MgZn2Se3 (P3m1) / MACE-MPA-0 (machine-learned potential) / bulk modulus 52 GPa
KF, 2D sheet / WC / ionization potential (IP) 6.0 eV